First-principles data

At the transition-state theory on optB88-vdW//r²SCAN+rVV10 (no better than guessing on published processes) level, the initial uptake of MoCl5 after the inhibitor (dimethylamino)trimethylsilane (100 Pa; a layer with a one-molecule gap in each cell wherever it stays) on bare Mo(110) against amorphous Si3N4 having 4.3 NH2 and 4.3 NH sites per nm² (precursor supplied at 10 Pa) (remark: r2SCAN+rVV10 missed its lab check on sticking probabilities; first steps on ideal surfaces, not a film's selectivity; one patch of a glass that a learned potential made; the slab has a lower form; this approach missed its lab check on selectivity; uptake on Mo(110) may be too high; uptake on Si3N4 may be too high) shows a log10 of the Mo(110)/Si3N4 uptake rate ratio at 250 °C of 0.0, a log10 of the Mo(110)/Si3N4 uptake rate ratio at 400 °C of 0.0 and a log10 of the Mo(110)/Si3N4 uptake rate ratio at 550 °C of 0.4.